Simulation summary

* trigonal MoZrSnSe₆ (P312, trigonal): r²SCAN+rVV10 polycrystalline shear modulus in the Voigt-Reuss-Hill approximation 21.12 GPa, Hill Young's modulus E_H 53.05 GPa, elastic stiffness coefficient c11 96.17 GPa, elastic stiffness coefficient c12 32.43 GPa, elastic stiffness coefficient c13 17.92 GPa, elastic stiffness coefficient c33 37.56 GPa
* tetragonal CaAu₄Pt₂ (I4/mmm, tetragonal): PET-OMAD-S (machine-learned potential) polycrystalline shear modulus in the Voigt-Reuss-Hill approximation 41.18 GPa, Hill Young's modulus E_H 113.3 GPa, elastic stiffness coefficient c11 195.1 GPa, elastic stiffness coefficient c12 150.8 GPa, elastic stiffness coefficient c13 104.8 GPa, elastic stiffness coefficient c33 262.1 GPa